{"formula": "Si atom inserted into amorphous Ti37Al27C36", "case": "largest-void insertion with ionic relaxation, mean of the per-site values", "xc": "r2SCAN meta-GGA", "remark": "not checked against measurements; a learned potential made the glass", "E_sol (ref. bulk Si) [eV]": 0.20}
{"formula": "Y atom inserted into amorphous Si4O5N2", "case": "charge +3, Fermi level at the gap centre, ⟨lowest-energy site⟩ averaged over the simulation cells", "xc": "HSE06 on r²SCAN geometries", "remark": "not checked against measurements; a learned potential made the glass", "solution energy (atomic Y reference) [eV]": -3.45}
{"formula": "a-SiBCN (8 at.% H, Si28B24N54C8H10 supercell)", "case": "one Kr atom, lowest-energy interstitial site of one cell, centre 2.6 Å from the nearest pristine host atom, shortest contact with the host Kr···H 2.64 Å", "xc": "r²SCAN+rVV10", "remark": "not checked against measurements; the glass is a bond-switching model", "energy of solution from the gas phase (negative if energetically favourable) [eV]": -0.04, "zero-point energy correction to the solution energy [eV]": 0.02}
{"formula": "p-OSG (SiCOH) with 2 CH3 per 3 Si (cell composition Si27C18O45H54)", "case": "one NH3 molecule, most favorable site in one cell, center to nearest glass atom 2.67 Å before insertion, shortest contact after insertion 2.64 Å for H–H", "xc": "r²SCAN+rVV10", "remark": "not checked against measurements; the glass is a bond-switching model", "energy of solution from the gas phase (negative if energetically favourable) [eV]": -0.35, "zero-point energy correction to the solution energy [eV]": 0.05}
{"formula": "tantalum hemicarbide", "sg": "P-3m1, no. 164", "case": "point defect Si_C", "xc": "r2SCAN meta-GGA", "remark": "not checked against measurements", "solution energy of Si relative to bulk Si and diamond [eV]": 4.22}
{"formula": "tantalum nitride", "sg": "P-6m2, no. 187", "case": "point defect Al_N, rich limits from the elemental reference phases or the onset of spontaneous vacancy formation, neglecting secondary compound phases", "xc": "optB86b-vdW on r²SCAN geometries", "remark": "not checked against measurements; may not be converged with the cell's size", "dissolution energy of Al from bulk Al (Ta-rich) [eV]": 6.86, "dissolution energy of Al from bulk Al (N-rich) [eV]": 9.53}
{"formula": "La atom inserted into amorphous AlN", "case": "charge +3, Fermi level at the gap centre, ⟨lowest-energy site⟩ averaged over the simulation cells", "xc": "DD-PBE0 on r²SCAN geometries", "remark": "not checked against measurements; a learned potential made the glass; the glass settled further in some cells", "solution energy (atomic La reference) [eV]": -4.28}
{"formula": "cadmium interstitial in hydrogenated SiCN glass, 39 at.% hydrogen", "case": "charge +1, Fermi level at the gap centre, ⟨lowest-energy site⟩ averaged over the simulation cells", "xc": "r²SCAN+rVV10 on r²SCAN geometries", "remark": "not checked against measurements; the glass is a bond-switching model; the glass settled further in some cells", "E_sol (ref. bulk Cd) [eV]": 2.17, "solution energy (atomic Cd reference) [eV]": 0.84}
{"formula": "Ir atom inserted into amorphous Si3N4", "case": "charge +2, Fermi level at the gap centre, ⟨lowest-energy site⟩ averaged over the simulation cells", "xc": "HSE06 on r²SCAN geometries", "remark": "not checked against measurements; a learned potential made the glass; the guest binds to a flaw of the glass in some cells", "solution energy (atomic Ir reference) [eV]": -2.56}
{"formula": "MoSi2", "sg": "I4/mmm", "case": "Ru on Mo's site", "xc": "PBEsol on r²SCAN geometries", "remark": "not checked against measurements; may not be converged with the cell's size", "E_sol(Ru), μ_Ru = E_bulk(Ru), μ_Mo = E_bulk(Mo) [eV]": 0.55}
{"formula": "titanium trialuminide", "sg": "I4/mmm, no. 139", "case": "point defect La_Ti, rich limits from the elemental reference phases or the onset of spontaneous vacancy formation, neglecting secondary compound phases", "xc": "RPBE on r²SCAN geometries", "remark": "not checked against measurements", "dissolution energy of La from bulk La (Ti-rich) [eV]": 2.39, "dissolution energy of La from bulk La (Al-rich) [eV]": 0.84}
{"formula": "extra Co atom in porous organosilicate glass (SiCOH) with two methyl groups to three Si", "case": "charge 0 e, most stable site in each amorphous cell, cell-averaged", "xc": "HSE06 on r²SCAN geometries", "remark": "not checked against measurements; the glass is a bond-switching model; this method may prefer other sites", "solution energy (atomic Co reference) [eV]": -0.56}
{"formula": "tungsten disilicide", "sg": "I4/mmm, no. 139", "case": "point defect Ni_W", "xc": "PBEsol on r²SCAN geometries", "remark": "not checked against measurements; may not be converged with the cell's size", "E_sol(Ni), μ_Ni = E_bulk(Ni), μ_W = E_bulk(W) [eV]": 1.74}
{"formula": "tungsten mononitride", "sg": "Pm-3m, no. 221", "case": "point defect Ti_W", "xc": "RPBE on r²SCAN geometries", "remark": "not checked against measurements", "E_sol(Ti), μ_Ti = E_bulk(Ti), μ_W = E_bulk(W) [eV]": -1.35}
{"formula": "Cu", "sg": "Fm-3m", "case": "Ti on Cu's site", "xc": "RPBE on r²SCAN geometries", "remark": "not checked against measurements", "dissolution energy of Ti, referenced to bulk Ti [eV]": 0.21}
{"formula": "W atom inserted into amorphous Ir45Ta55", "case": "largest-void insertion with ionic relaxation, mean of the per-site values", "xc": "RPBE on r²SCAN geometries", "remark": "not checked against measurements; a learned potential made the glass", "E_sol (ref. bulk W) [eV]": 0.70, "solution energy at the saddle point of the lowest-barrier hop, relative to bulk W [eV]": 2.21}